Calculated properties

- NbNi3 (Pmmn): r2SCAN elastic constant C44 89.2 GPa, elastic constant C55 68.4 GPa, elastic constant C66 55.6 GPa
- SrFeZnP (P4/nmm): r²SCAN + spin-orbit coupling magnetic anisotropy constant K 0.28 MJ/m³, magneto-crystalline anisotropy energy E_MCA 0.14 meV per magnetic atom
- CaCu2SnS4 (I-42m): r2SCAN E_f -0.85 eV/atom
- Hf4MnPd (P4/mmm): r2SCAN mean combined spin moment of each Mn atom and the polarization it induces 3.71 Bohr magnetons
- Ba5SnI4 (I4/m): r²SCAN+rVV10 volume-normalised absorption cross-section of a small spherical particle in water over 400–700 nm 23 μm²/μm³, volume-normalised absorption cross-section of a small spherical particle in water over 700–1350 nm 17 μm²/μm³
- Zr6Fe2Ag (Immm): r2SCAN magnetic moment per atom 0.00 μB per atom
- Sr5Cu4 (P6_3/mcm): r2SCAN Sr 4d partial density of states at the Fermi level per eV per Sr atom 0.80, Cu 3d partial density of states at the Fermi level per eV per Cu atom 0.043
- BaMg3Ag2 (C2/m): r2SCAN imaginary part of the interband dielectric function at 0.5 eV 120, imaginary part of the interband dielectric function at 0.75 eV 60, imaginary part of the interband dielectric function at 1 eV 34, imaginary part of the interband dielectric function at 1.25 eV 24, imaginary part of the interband dielectric function at 1.5 eV 17, imaginary part of the interband dielectric function at 2 eV 8.9
- Y4SnTe2Se (P2/m): r²SCAN+rVV10 unscreened plasma frequency 3.58 eV, root-mean-square Fermi velocity 6.13 ×10⁵ m/s, λ × ρ_0 24.9 ×10⁻¹⁶ Ω m², lowest Drude plasma frequency 3.11 eV, maximum plasma frequency 4.06 eV, ρλ product along the best axis 20.6 ×10⁻¹⁶ Ω m²
- Mn6VO12 (R-3): r²SCAN+U mean Bader atomic volume of manganese 7.9 Å3, mean Bader atomic volume of vanadium 6.1 Å3, mean Bader atomic volume of oxygen 11.2 Å3
- LiCu3ZrS4 (P-43m): r²SCAN + spin-orbit coupling spin-orbit split-off energy 0.060 eV, magnitude of the valence-band spin splitting 0.00 meV, conduction-band spin splitting 0.00 meV
- SrYMg6 (Amm2): r2SCAN compression modulus 34 GPa
- PdSb3 (Im-3): r²SCAN+rVV10 atomic volume 26.5 Å3/atom
- BaPbF6 (R-3m): r2SCAN electron DOS mass m_de 0.74 mₑ, effective density of states in the conduction band at 300 K 1.6e+19 per cm³, m_h 3.4 mₑ, m*_DOS,h 4.3 mₑ, valence-band effective DOS at 300 K 2.2e+20 per cm³, energy separation ΔE to the next valence band 0.17 eV
- BaHgO2 (R-3m): HSE06 computed E_gap 3.98 eV
- Gd3WO6Cl3 (P63/m): r2SCAN distance to the convex hull 0.0 meV atom⁻¹, E_coh 6.24 eV/atom, ρ 7.45 g cm⁻³, ΔE_f with SOC -3.080 eV/atom
- Mg2TiRh2 (Cmmm): r2SCAN reflectivity for light of wavelength 450 nm 53 %, reflectivity for light of wavelength 550 nm 53 %, reflectivity for light of wavelength 633 nm 55 %, reflectivity for light of wavelength 650 nm 55 %
- Mo3Al2Ge4 (C2): r2SCAN mean Bader atomic volume of molybdenum 17.7 Å3, mean Bader atomic volume of aluminum 7.5 Å3, mean Bader atomic volume of germanium 16.6 Å3
- PdC10N2H10Cl6 (P-1): r²SCAN+rVV10 elastic constant C45 0.8 GPa, elastic constant C46 1.1 GPa, elastic constant C56 -0.3 GPa
- K2NaCoH6 (Fm-3m): r2SCAN electron DOS mass m_de 1.5 mₑ, effective density of states in the conduction band at 300 K 4.6e+19 per cm³, gap to the next-higher conduction band 2.32 eV, energy separation ΔE to the next valence band 0.00 eV
- layered perovskite Na2La2Ti3O10: r²SCAN shifted to the HSE06 gap direct optical absorption onset E_onset at 1 μm⁻¹ 4.28 eV, computed absorption onset energy minus bandgap 0.62 eV, direct optical absorption onset E_onset at 10 μm⁻¹ 4.78 eV, direct contribution to the absorption coefficient at 589 nm 0.00 per μm, η_max of an ideal 0.5 μm thick solar cell (direct transitions only) 0.1 %
- C13H17N3OS (P-1): r²SCAN+rVV10 unsigned quadrupole coupling constant (QCC) of S 39.0 MHz, highest nuclear quadrupole resonance frequency of sulfur 21.5 MHz
- Fr2RbAlCl6 (Fm-3m): r²SCAN+rVV10 EFG V_zz (Fr) 0.00 ×10²¹ V/m², EFG V_zz (Rb) 0.00 ×10²¹ V/m², EFG V_zz (Al) 0.00 ×10²¹ V/m², EFG V_zz (Cl) 9.82 ×10²¹ V/m², asymmetry parameter η of the Cl EFG tensor 0.00, unsigned quadrupole coupling constant (QCC) of Cl 19.4 MHz
- ScNiRuZn (Pmmm): r2SCAN perceptual lightness L* 79, CIELAB a* (+ red, − green) 1, b* coordinate in CIELAB colour space 7, chroma C* 7